crystal & symmetry & method & result \\
\hline
monoclinic Pd4AuSb & C2/m & DFT (r2SCAN) & closest Pd–Au contact distance 2.80 Å; closest Pd–Sb contact distance 2.80 Å \\
orthorhombic V2CrSi & Ama2 & DFT (r2SCAN) & closest V–Cr contact distance 2.30 Å; nearest-neighbour spacing d(V–V) 2.30 Å; closest Cr–Si contact distance 2.57 Å \\
triclinic Gd2NBr3 & P-1 & r²SCAN+rVV10 & closest Gd–N contact distance 2.23 Å; closest Gd–Br contact distance 2.83 Å \\
rhombohedral In & R-3m & DFT (r2SCAN) & nearest-neighbour spacing d(In–In) 3.08 Å \\